{"compound": "ZrCuGeAs", "space_group": "P4/nmm, tetragonal", "system": "(1 0 0) slab, 3.7 Å thick layer", "method": "PET-OMat-S (machine-learned potential)", "surface energy [J/m2]": 1.21}